Computed values

- OH-covered m-HfO2(-111) (terminal hydroxyls: 2.3 nm⁻², bridging hydroxyls: 2.3 nm⁻²), reaction C4H9S* + H* → BuSH at a full inhibitor layer of butanethiol (bound by BuSH + OH* → C4H9S* + H2O; 3.8 per nm²), cell footprint 1.31 nm²: ωB97M-V//r²SCAN+rVV10 (remark: r2SCAN+rVV10 missed its lab check on layers' densities and losses; the saddle may be that of another motion) activation energy 0.92 eV
- bare TiN(100), reaction Hf(OtBu)4 → C16H35HfO4* + H* (by C-H scission, with the H going to the surface's N; Hf(OtBu)4 = tetrakis(tert-butoxo)hafnium), 1.78 nm² cell: RPBE//r²SCAN+rVV10 (remark: r2SCAN+rVV10 missed its lab check on barriers) activation barrier from the adsorbed state 1.48 eV, transition-state energy relative to the separated reactants 3.24 eV